When SrSe in F-43m is calculated with r2SCAN+rVV10, the calculated density is 3.37 g/cc and the cohesion energy is 4.33 eV/atom. In experiments on SrSe (Fm-3m), the cohesive energy is 776 kJ/mol (heats of formation). In experiments on SrSe (phase not stated), the density is 4.54 g/cm³ (cubic).
When monoclinic HgMg3O4 in Cm is calculated with DFT (r2SCAN), the calculated density is 5.33 g/cc, the decomposition energy (negative if stable) is 165 meV per atom and the cohesion energy is 4.29 eV/atom.
We ran r2SCAN+rVV10 on monoclinic MgSc2Te4 in C2/m and found that its calculated density is 5.10 g/cc and its cohesion energy is 4.20 eV/atom.
We ran r2SCAN+U on CaLaMnNbO6 in Pc and found that its calculated density is 5.48 g/cc and its decomposition energy (negative if stable) is -14 meV per atom.
When Y4RuCd in F-43m is calculated with DFT (r2SCAN), the calculated density is 5.98 g/cc, the decomposition energy (negative if stable) is 1 meV per atom, the cohesion energy is 4.30 eV/atom and the density of states at the Fermi energy is 0.85 per eV per atom.
We ran r2SCANh on Pb2TmSbO6 in C2/c and found that its calculated density is 9.48 g/cc and its decomposition energy (negative if stable) is 22 meV per atom.
We ran DFT (r2SCAN) on Sr3Sn2O7 in Cmc21 and found that its calculated density is 5.96 g/cc, its decomposition energy (negative if stable) is 0 meV per atom and its cohesion energy is 5.23 eV/atom.
When tetragonal Al3V2 in P4/m is calculated with DFT (r2SCAN), the calculated density is 4.25 g/cc, the decomposition energy (negative if stable) is 59 meV per atom and the density of states at the Fermi energy is 0.66 per eV per atom.
When Ge4Te3Se in R3m is calculated with r2SCAN+rVV10, the calculated density is 5.92 g/cc, the decomposition energy (negative if stable) is 47 meV per atom and the cohesion energy is 3.37 eV/atom.
We ran r2SCAN+rVV10 on CuGaSeS in I212121 and found that its calculated density is 5.10 g/cc, its decomposition energy (negative if stable) is 8 meV per atom and its cohesion energy is 3.86 eV/atom.
We ran r2SCAN+rVV10 on orthorhombic Cd3Se4TeZn2 in Imm2 and found that its calculated density is 5.64 g/cc, its decomposition energy (negative if stable) is 29 meV per atom and its cohesion energy is 2.76 eV/atom.
When orthorhombic As4Ba3Li4 in Immm is calculated with DFT (r2SCAN), the calculated density is 4.58 g/cc, the decomposition energy (negative if stable) is -3 meV per atom and the cohesion energy is 3.29 eV/atom.
When scheelite-type CeMo2NaO8 in I-4 is calculated with r2SCAN+U, the calculated density is 4.91 g/cc and the decomposition energy (negative if stable) is -41 meV per atom.
We ran DFT (r2SCAN) on monoclinic CaO4Sr in C2 and found that its calculated density is 3.83 g/cc, its decomposition energy (negative if stable) is 18 meV per atom and its cohesion energy is 4.65 eV/atom.
When tetragonal Cr2MoO6 in P4_2/mnm is calculated with r2SCAN+U, the calculated density is 5.29 g/cc and the decomposition energy (negative if stable) is 12 meV per atom.
We ran DFT (r2SCAN) on La4Ga6O15 in Ima2 and found that its calculated density is 5.94 g/cc, its decomposition energy (negative if stable) is 12 meV per atom and its cohesion energy is 5.79 eV/atom.
When orthorhombic Hf2InNb in Cmcm is calculated with DFT (r2SCAN), the calculated density is 11.37 g/cc, the decomposition energy (negative if stable) is 19 meV per atom, the cohesion energy is 5.55 eV/atom and the density of states at the Fermi energy is 0.83 per eV per atom.
We ran r2SCAN+U on monoclinic CrNbO4 in C2/m and found that its calculated density is 4.62 g/cc and its decomposition energy (negative if stable) is -19 meV per atom.
We ran r2SCAN+rVV10 on monoclinic Hf2Sb3Te in Cm and found that its calculated density is 9.57 g/cc, its decomposition energy (negative if stable) is 26 meV per atom, its cohesion energy is 4.65 eV/atom and its density of states at the Fermi energy is 0.39 per eV per atom.
When kutnahorite (C2CaMnO6) is calculated with r2SCAN+U, the calculated density is 3.17 g/cc and the decomposition energy (negative if stable) is -1 meV per atom. Experimentally, it has a density of 3.12 g/cm³ (kutnohorite).
We ran DFT (r2SCAN) on orthorhombic NiSiZr in Pnma and found that its calculated density is 6.63 g/cc, its decomposition energy (negative if stable) is -36 meV per atom, its cohesion energy is 5.94 eV/atom and its density of states at the Fermi energy is 0.16 per eV per atom.
When LaPdSiH in P4/nmm is calculated with DFT (r2SCAN), the calculated density is 6.59 g/cc, the decomposition energy (negative if stable) is 26 meV per atom, the cohesion energy is 4.62 eV/atom and the density of states at the Fermi energy is 0.45 per eV per atom.
We ran DFT-PBEsol on trigonal Ga2MoTi3 in P-3m1 and found that its calculated density is 6.90 g/cc, its decomposition energy (negative if stable) is -36 meV per atom and its density of states at the Fermi energy is 0.46 per eV per atom.
When monoclinic HfSe6Ta2 in C2/m is calculated with DFT (r2SCAN), the calculated density is 7.74 g/cc, the decomposition energy (negative if stable) is 45 meV per atom, the cohesion energy is 5.26 eV/atom and the density of states at the Fermi energy is 0.52 per eV per atom.
We ran DFT (r2SCAN) on Sr3SiO5 in I4/mcm and found that its calculated density is 4.83 g/cc and its cohesion energy is 5.91 eV/atom.
When tetragonal AlLiSe2 in I-42d is calculated with DFT (r2SCAN), the calculated density is 3.43 g/cc, the decomposition energy (negative if stable) is -101 meV per atom and the cohesion energy is 3.82 eV/atom.
When triclinic Ca2La2MgO12Ti3 in P1 is calculated with r2SCAN+rVV10, the calculated density is 5.12 g/cc, the decomposition energy (negative if stable) is 15 meV per atom and the cohesion energy is 6.74 eV/atom.
We ran DFT (r2SCAN) on Hf3Ge2 in P4/mbm and found that its calculated density is 12.09 g/cc, its decomposition energy (negative if stable) is -15 meV per atom, its cohesion energy is 6.18 eV/atom and its density of states at the Fermi energy is 0.60 per eV per atom.
We ran DFT (r2SCAN) on ZnBeTe2 in P-4m2 and found that its calculated density is 5.36 g/cc, its decomposition energy (negative if stable) is 19 meV per atom and its cohesion energy is 2.95 eV/atom.
When tetragonal OTi3Zn in P4/mbm is calculated with DFT-PBEsol, the calculated density is 5.65 g/cc, the decomposition energy (negative if stable) is 35 meV per atom and the density of states at the Fermi energy is 0.70 per eV per atom.
We ran r2SCAN+rVV10 on tetragonal Be2SSe in P-4m2 and found that its calculated density is 3.41 g/cc, its decomposition energy (negative if stable) is 16 meV per atom and its cohesion energy is 4.46 eV/atom.
We ran r2SCAN+rVV10 on β-NNbO and found that its calculated density is 6.39 g/cc, its decomposition energy (negative if stable) is -77 meV per atom and its cohesion energy is 6.86 eV/atom.